Simulation summary

According to mBEEF, S substituting for N (next to 3 Ca, 2 Hf and 1 Zr) in Ca3HfZr2N6 (space group C2/m) (1 in 18) has a theoretical widest DOS gap near the Fermi level EF of 1.076 eV and a theoretical energy gap between occupied and unoccupied states of 0.000 eV.